DFT results

- CoNiGe$_{2}$ [Pmn2$_{1}$], +2% biaxial strain parallel to (001), zero out-of-plane strain: LDA density of states within about 0.2 eV of the Fermi energy 0.396 states/eV per atom, strain energy per atom 12.68 meV/atom, direction-averaged in-plane stress σ$_{ip}$ (positive for tension) 7.520 GPa
- HfSSe [C2/m], under 3 GPa: rev-vdW-DF2 (remark: without LO-TO splitting) highest Γ-point phonon frequency 314 1/cm
- LiSnVF$_{6}$ [P312]: PBE+U E$_{form}$ -3.01 eV per atom
- NbTaCSi [Pmm2]: GGA-PBE density of states within about 0.2 eV of the Fermi energy 0.562 states/eV per atom, average band velocity magnitude at E$_{F}$ 2.925 10⁵ m/s